Simulation summary

A15 IrMo3 was studied in hybrid DFT (HSE06), where its density of electronic states g(E) within roughly 0.4 eV on either side of the Fermi level equals 0.898 states/eV per atom. Within HSE03, the (110) surface of PdTl2F6 (space group Fm-3m) (12.1 Å film) is found to have a calculated min. direct gap of 3.538 eV. Within r2SCAN+rVV10, Al3FeZr3Si2 (space group P-62m) is found to have a formation energy per atom of -0.6 eV/atom. Within hybrid DFT (HSE06), the (10-10) surface of TaMnGe (space group P-62m) (5.6 Å film) is found to have a density of electronic states g(E) within roughly 0.2 eV on either side of the Fermi level of 0.482 states/eV per atom, a DOS spin polarization near E_F of -5.92 % and a max. atomic spin moment m_s of 3.697 μB. Within DFT (r2SCAN), PtFe3N (space group R-3m) is found to have a lattice parameter a of 5.439 angstrom and a c lattice constant of 6.666 angstrom. Within DFT (r2SCAN), a (110) slab of ZnAg2Ca3 (space group P4/mmm) (10.2 Å film) is found to have a γ_surf of 0.7 J m⁻². A neutral Mg-on-La antisite defect in TiLa2MgO6 (space group C2/m) (30-atom cell) was studied in DFT (r2SCAN), where its total magnetization of the cell equals 1 μB and its max. atomic spin moment m_s equals 0.447 μB. GaAlAg2Mg12 (space group Cmmm) was studied in PET-OMat-S (machine-learned potential), where its formation energy per atom equals -0.1 eV/atom. Sb substituting for Sn in Cs2SnCl3Br (space group I4mm) (1 in 5) was studied in mBEEF, where its total magnetization of the cell equals 0.998 μB and its max. atomic spin moment m_s equals 0.318 μB. Ge-site Si in Cu2K2GeS4 (space group P2/c) (1 in 4) was studied in ωB97X, where its calculated widest gap in the density of states around E_F equals 7.692 eV and its calculated HOMO-LUMO gap equals 7.692 eV. Experimentally, undoped Cu2K2GeS4 (monoclinic) has a band gap of 2.3 eV (single crystal). ZnNi2La2 (space group C2/m) was studied in PBEsol+DMFT, where its largest persistent d-electron local moment in the paramagnet equals 0.048 μB, its largest instantaneous d-electron local moment equals 1.000 μB and its mass enhancement m*/m equals 1.136. BaAs2F8 (space group C2/m) was studied in vdW-DF-cx, where its calculated VBM–CBM gap equals 4.6 eV. Within DFT (r2SCAN), a (010) slab of ordered MoSi0.5Ge1.5 (space group Cm) (9.8 Å film) is found to have a density of electronic states g(E) within roughly 0.2 eV on either side of the Fermi level of 0.534 states/eV per atom. Within r2SCAN+D3(BJ), Mg-site In in AgMgCa4 (space group P4/mmm) (11.1% In) is found to have a density of electronic states g(E) within roughly 0.4 eV on either side of the Fermi level of 0.820 states/eV per atom. Co6Pd2FeNi (space group Amm2) was studied in DFT (PBEsol), where its density ρ equals 9.848 g cm⁻³, its mean nearest-neighbour (NN) spacing equals 2.452 angstrom, its lattice parameter a equals 4.058 angstrom, its lattice constant b equals 2.548 angstrom, its c lattice constant equals 22.21 angstrom and its mean interatomic distance between nickel and its 10 nearest neighbouring atoms equals 2.507 angstrom. Al substituting for Zn in Mg2SnZnO4 (space group Pmm2) (1 in 4) was studied in r2SCAN+D3(BJ) (remark: doubtful), where its total magnetization of the cell equals 0.259 μB and its max. atomic spin moment m_s equals 0.017 μB. Within DFT (PBEsol), CaPd2GaGe (space group P4/nmm) is found to have a density of electronic states g(E) within roughly 0.2 eV on either side of the Fermi level of 0.543 states/eV per atom. A neutral In-on-Bi antisite in InBi (space group I4/m) (24-atom cell) was studied in DFT (PBEsol), where its density of electronic states g(E) within roughly 0.4 eV on either side of the Fermi level equals 0.523 states/eV per atom. Within BEEF-vdW, a (110) slab of Ga2Au8Sb (space group C2/m) (11.2 Å film) (remark: doubtful) is found to have a density of electronic states g(E) within roughly 0.2 eV on either side of the Fermi level of 0.305 states/eV per atom. phi-AgIn2 (space group I4/mcm) was studied in hybrid DFT (HSE06) (remark: doubtful), where its density of electronic states g(E) within roughly 0.4 eV on either side of the Fermi level equals 0.315 states/eV per atom. Within hybrid DFT (HSE06), Fe-site Sc in L12 Fe3Ge (1 in 24) (remark: doubtful) is found to have a substitutional energy of -0.1 eV. Within WC, N-site C in GaTi2N MAX phase (25% C) is found to have a density of electronic states g(E) within roughly 0.4 eV on either side of the Fermi level of 0.428 states/eV per atom. CsPS3 (space group Immm) was studied in PET-MAD-S 1.6 (machine-learned potential), where its volume per atom equals 31 Å³ per atom. Within DFT (LDA), CrTaN (space group P31m) is found to have a density of electronic states g(E) within roughly 0.2 eV on either side of the Fermi level of 0.670 states/eV per atom. A (100) slab of Cr2Zr3N5 (space group C2/m) (8.8 Å film) was studied in hybrid DFT (HSE06), where its work function φ equals 4.2 eV. Hf substituting for Zr (next to 1 N) in Zr2Nb2CN (space group P4mm) (12.5% Hf) was studied in hybrid DFT (HSE06), where its density of electronic states g(E) within roughly 0.4 eV on either side of the Fermi level equals 0.455 states/eV per atom. Ca-site Sc in Al4Ca (space group I4/mmm) (1 in 9) was studied in hybrid DFT (HSE06), where its substitutional energy equals 0.9 eV. Within hybrid DFT (HSE06), Ge-site Si in Ru4Hf3Ge (space group Pmmm) (1 in 4) is found to have a density of electronic states g(E) within roughly 0.4 eV on either side of the Fermi level of 0.092 states/eV per atom. Within DFT (PBEsol), Al substituting for Ni (site 3 of 3) in NbNi7 (space group P-6m2) (1 in 21) is found to have a density of electronic states g(E) within roughly 0.4 eV on either side of the Fermi level of 1.120 states/eV per atom. The (110) surface of Mg3Zn2Sn (space group P4/mmm) (9.4 Å film) was studied in BEEF-vdW, where its density of electronic states g(E) within roughly 0.2 eV on either side of the Fermi level equals 0.390 states/eV per atom. The (101) surface of SmCo2B2 (space group I4/mmm) (6.6 Å film) was studied in DFT (PBEsol), where its work function φ equals 4.6 eV. A neutral Ni monovacancy (site 2 of 2) in Ni6PtCo (space group P-6m2) (24-atom cell) was studied in DFT (r2SCAN), where its density of electronic states g(E) within roughly 0.4 eV on either side of the Fermi level equals 1.230 states/eV per atom, its DOS spin polarization near E_F equals -74.26 %, its total magnetization of the cell equals 20.11 μB and its max. atomic spin moment m_s equals 2.141 μB.